compound, symmetry, case, method, remark, result
Ti5Mo3C2N2, C2, "neutral N vacancy, 36-atom cell, from the pure elements", PET-OMAD-S (machine-learned potential), -, formation enthalpy 3.97 eV
Zr3Ir, C2, "Cu substituting for Ir, 1 in 8", DFT-HSE06, -, energy of substitution 2.34 eV
B5N3As2, "Cm, #8", "point defect Sb_{As} (site 1 of 2), 1 in 6", DFT-HSE06, doubtful: it includes the strain energy of another functional's geometry, energy of substitution 3.28 eV
YScInN3, "Pmmn, #59", -, DFT-HSE06, -, calculated largest energy gap near the Fermi level 2.279 eV; calculated energy separation between the highest filled and lowest empty states 2.279 eV
La9Ru4In5, "I4/mmm, #139", -, MS-B86bl, -, density of states N(E) averaged over approximately EF ± 0.4 eV 0.725 states/eV per atom
Sn2Ge3SiN8, "R3m, #160", "point defect H_{i}×, 28-atom cell, from the pure elements", DFT-r2SCAN, -, formation enthalpy 1.70 eV
Y3NiGa3Sn2(10-10) slab, "P-62m, #189", 6.2 Å film, DFT-r2SCAN, -, WF 3.59 eV
Nb3WC4, "Fmm2, #42", -, HSE12, doubtful: it includes the strain energy of another functional's geometry, excess enthalpy over a mechanical mixture of P-6m2 WC and P-6m2 NbC 12.99 meV/atom
CdHgSeTe, Pmc21, "P substituting for Te, 25% P", DFT-r2SCAN, -, lattice constant a 4.405 Å; lattice parameter b 7.671 Å; lattice parameter c 7.280 Å; average distance from the dopant site to its 4 nearest neighbors 2.502 Å; volume change per atom -4.526 %
Mg2TaPt3, P4/mmm, "Cd substituting for Mg, 1 in 8", DFT-HSE06, -, density of states N(E) averaged over approximately EF ± 0.4 eV 0.343 states/eV per atom
CaRuBN, P4/nmm, "(100) surface, 5.4 Å film", PET-OMAD-S (machine-learned potential), -, surface energy γ 1.76 J/m^2
SnClI, "Pnma, #62", "point defect Se_{Cl}, 1 in 8", DFT (LDA), doubtful, net magnetic moment of the simulation cell (spin only) 0.257 μB; largest local spin magnetic moment μ_spin 0.039 μB
Ta2TiPt2Se10, "Cm, #8", -, r2SCAN+D3(BJ), -, avg. interlayer spacing 5.926 Å
In4AlP2As3(010) slab, "Cm, #8", 6.3 Å film, DFT-HSE06, -, mean nearest-neighbour distance 2.503 Å; slab thickness d between the centres of the outermost atoms 4.836 Å; shortest interatomic distance 2.320 Å
IrNi3(110) slab, "P4/mmm, #123", 7.3 Å film, HISS, "doubtful: the cells may be in different spin or electronic states, so their differences needn't come from the stated change", WF 4.53 eV
Ta2Mo3S10, -, "point defect S_{Mo}× (site 3 of 3) in a sheet, 30-atom cell, from the pure elements", MACE-MPA-0 (machine-learned potential), -, formation enthalpy 4.66 eV